alpha-gallia, Cu_Ga center, charge q = 0, 2S = 2, n_def = 1×10²⁰ cm⁻³ by r2SCAN + T-matrix and Boltzmann transport (remark: this method missed its lab check; leaves out scattering by the defect's spin or reorientation) => mean phonon-defect scattering rate from the mass change alone (1.5 THz) 0.0019 ns⁻¹, mean phonon-defect scattering rate from the mass change alone (2 THz) 0.0068 ns⁻¹, mean phonon-defect scattering rate from the mass change alone (3 THz) 0.049 ns⁻¹, mean phonon-defect scattering rate from the mass change alone (4 THz) 0.33 ns⁻¹, mean phonon-defect scattering rate from the mass change alone (6 THz) 0.81 ns⁻¹, mean phonon-defect scattering rate from the mass change alone (8 THz) 1.1 ns⁻¹
wurtzite gallium(III) nitride, Sb_Ga center, 1 × 10²⁰ cm⁻³ defects in the +1 charge state, 1 unpaired electron each, excluding scattering by free carriers by r2SCAN + T-matrix and Boltzmann transport (remark: this method missed its lab check on dopants that give free carriers; leaves out scattering by the defect's spin or reorientation) => mean phonon-defect scattering rate from the mass change alone (1 THz) 0.027 ns⁻¹, mean phonon-defect scattering rate from the mass change alone (1.5 THz) 0.15 ns⁻¹, mean phonon-defect scattering rate from the mass change alone (2 THz) 0.58 ns⁻¹, mean phonon-defect scattering rate from the mass change alone (3 THz) 5.7 ns⁻¹, mean phonon-defect scattering rate from the mass change alone (4 THz) 45 ns⁻¹, mean phonon-defect scattering rate from the mass change alone (6 THz) 22 ns⁻¹
wurtzite zinc(II) oxide in P6₃mc, Rh_Zn center, charge q = 0, 2S = 3, n_def = 1×10²⁰ cm⁻³ by HSE06 (partly with r2SCAN force constants) + T-matrix and Boltzmann transport (remark: the same calculation in r2SCAN missed its lab check; leaves out scattering by the defect's spin or reorientation; the longest shear waves are probably too slow) => mean phonon-defect scattering rate from the mass change alone (0.5 THz) 0.0037 ns⁻¹, mean phonon-defect scattering rate from the mass change alone (1 THz) 0.060 ns⁻¹
AlSb in F-43m, Mo on Al's site, charge +1, 2 unpaired electrons, no free-carrier scattering, 1e20 defects/cm³ by r2SCAN + T-matrix and Boltzmann transport (remark: this method missed its lab check on dopants that give free carriers; leaves out scattering by the defect's spin or reorientation) => mean phonon-defect scattering rate from the mass change alone (0.5 THz) 0.023 ns⁻¹, mean phonon-defect scattering rate from the mass change alone (1 THz) 0.58 ns⁻¹, mean phonon-defect scattering rate from the mass change alone (1.5 THz) 11 ns⁻¹, mean phonon-defect scattering rate from the mass change alone (2 THz) 24 ns⁻¹, mean phonon-defect scattering rate from the mass change alone (3 THz) 12 ns⁻¹
β-trisilicon tetranitride, Ga_Si center, charge state q = 0, spin S = 1/2, defect density 1×10²⁰ cm⁻³ by HSE06 (partly with r2SCAN force constants) + T-matrix and Boltzmann transport (remark: the same calculation in r2SCAN missed its lab check; leaves out scattering by the defect's spin or reorientation; this method makes the pure crystal's conductivity far too high) => mean phonon-defect scattering rate from the mass change alone (2 THz) 0.32 ns⁻¹, mean phonon-defect scattering rate from the mass change alone (3 THz) 2.5 ns⁻¹, mean phonon-defect scattering rate from the mass change alone (4 THz) 7.7 ns⁻¹, mean phonon-defect scattering rate from the mass change alone (6 THz) 74 ns⁻¹, mean phonon-defect scattering rate from the mass change alone (8 THz) 71 ns⁻¹, mean phonon-defect scattering rate from the mass change alone (12 THz) 48 ns⁻¹
zinc-blende ZnSe in F-43m, Al on Zn's site, charge +1, no free-carrier scattering, 1e20 defects/cm³ by PBEsol (partly with r2SCAN force constants) + T-matrix and Boltzmann transport (remark: the same calculation in r2SCAN missed its lab check on dopants that give free carriers) => mean phonon-defect scattering rate from the mass change alone (0.5 THz) 0.0068 ns⁻¹, mean phonon-defect scattering rate from the mass change alone (1 THz) 0.14 ns⁻¹, mean phonon-defect scattering rate from the mass change alone (1.5 THz) 1.3 ns⁻¹, mean phonon-defect scattering rate from the mass change alone (2 THz) 9.1 ns⁻¹, mean phonon-defect scattering rate from the mass change alone (3 THz) 33 ns⁻¹